Computed values

With a mean-field microkinetic model on optB88-vdW//rev-vdW-DF2 (worse than guessing on published processes), we obtain for two-step thermal ALD of Ru on Ru(10-11) with a Ru(ethylbenzene)(1,3-CHD) half-cycle followed by the NH3 half-cycle (doses: 10 Pa for 2 s then 100 Pa for 10 s, with 5 s purges, PhEt: ethylbenzene, chd: 1,3-cyclohexadiene) (remark: this model missed its lab check; the model has no sink for the precursor's carbon, so any that stays limits growth; self-limited growth, with solid C favoured) a net Ru growth per cycle at 400 °C of 0.98 atoms/nm².